Computed values

amorphous Al2O3 surface bearing 7.2 OH groups per nm², MoO2Cl2 adsorbed on a full inhibitor layer of chlorotrimethylsilane (bound by SiMe3Cl + H* → SiC3H9* + HCl; 2.7 per nm²), 1.11 nm² surface unit cell by r2SCAN+rVV10 (remark: not checked against measurements; one patch of a glass that a learned potential made; the slab has a lower form) -> molecular adsorption energy (negative if bound) -0.63 eV